Computed values

Li4PbTiO6 (C2, #5)
functional: r²SCAN
occupation n_6s per Pb atom: 0.9
occupied Pb 6s band centre relative to the VBM: -6.82 eV
occupation n_6p per Pb atom: 0.9
occupied Pb 6p band centre relative to the VBM: -3.43 eV
occupation n_3d per Ti atom: 1.9
occupied Ti 3d band centre relative to the VBM: -2.78 eV

Na5AtBr4 (C2/m, #12)
functional: r2SCAN+rVV10
shortest Na–Br bond length: 2.89 Å
shortest Na–At bond length: 3.16 Å

RhPdB (Fdd2, #43)
functional: r²SCAN
ε″ (interband, 0.5 eV): 77
ε″ (interband, 0.75 eV): 63
ε″ (interband, 1 eV): 42
ε″ (interband, 1.25 eV): 32
ε″ (interband, 1.5 eV): 24
ε″ (interband, 2 eV): 16

Dy5Tc2O12 (C2/m, #12)
functional: r²SCAN
energy separation to the next valence band of the same spin: 0.05 eV

Mg3Ni2Rh (P-3m1, #164)
functional: r²SCAN
absorption cross section per particle volume (C_abs/V) for a small sphere immersed in water, 400 to 700 nm: 25 μm²/μm³
absorption cross section per particle volume (C_abs/V) for a small sphere immersed in water, 700 to 1350 nm: 4.5 μm²/μm³

Ca2ZnRhO6 (C2/m)
functional: HSE
theoretical smallest direct band-gap energy E_g,dir: 1.30 eV

AmCl4 (P-1, #2)
functional: r2SCAN+rVV10
in-plane hole mass: 4.1 m_e
hole DOS effective mass: 2.3 m_e
effective density of states for holes at T = 300 K: 9e+19 per cm³
energy separation to the next valence band of the same spin: 0.17 eV
magnitude of the VBM offset between spin channels: 1.51 eV

CsRb2CeF6 (P21/c, #14)
functional: r2SCAN+U shifted to the HSE06 gap
zero-frequency electronic refractive index: 1.44
optical dielectric constant: 2.07
589 nm refractive index: 1.45
long-wavelength birefringence: 0.006
double refraction for 589 nm light: 0.006
Abbe coefficient: 79

Mg2IrPd (P4/mmm, #123)
functional: r²SCAN
density of states at the Fermi energy including spin-orbit interaction: 0.29 per eV per atom

Sc2Ni4Zn5 (Fmmm, #69)
functional: r²SCAN
ω_p: 3.49 eV
Fermi-surface rms average of v_F: 3.39 ×10⁵ m/s
bulk resistivity × electron mean free path: 15.4 ×10⁻¹⁶ Ω m²
lowest plasma frequency ω_p: 2.77 eV
maximum plasma energy ħω_p: 4.42 eV
best-axis ρλ: 10.5 ×10⁻¹⁶ Ω m²

PtAg6Au5 (C2/m, #12)
functional: r²SCAN
DOS at the Fermi level: 0.26 per eV per atom

SrMgCuZn2 (Imm2)
functional: r²SCAN
width of the hyperbolic frequency range: 0.00 eV
mean interband ε″ (800–2500 nm): 35

C6H2Cl4InN2S4 (Cmcm, #63)
functional: r2SCAN+rVV10 shifted to the HSE06 gap
zero-frequency electronic refractive index: 2.61
optical dielectric constant: 6.80
589 nm refractive index: 2.07
long-wavelength birefringence: 0.644
double refraction for 589 nm light: 1.223
absorption threshold for vertical transitions at α = 1 μm⁻¹: 0.92 eV

In4As3S (I-42m, #121)
functional: r2SCAN+rVV10
real dielectric function ε_1(633 nm): 7.5
imaginary relative permittivity (2nk) at 633 nm: 0.47

CaYCuSi3 (Fmmm, #69)
functional: r²SCAN
modulus of rigidity: 66.1 GPa
tensile modulus: 159 GPa
Poisson ratio (ν): 0.20
theoretical density: 3.97 g/cm3
bulk modulus (K): 85.1 GPa
universal elastic anisotropy index: 0.26

Ca4PdAu (P4/mmm, #123)
functional: r²SCAN
density of states at the Fermi energy including spin-orbit interaction: 0.43 per eV per atom